First-principles data

a C dangling bond (backed by three Si) near the interface of SiO2 on the polar faces of 4H-SiC, 0.9 Å into the 4H-SiC from interface 2, the C face, (000-1), of 4H-SiC against SiO2 by DFT-r2SCAN (remark: one site in one model; the same calculation in HSE06 failed its lab check) -> (0/-1) charge transition level above the VBM of 4H-SiC 1.49 eV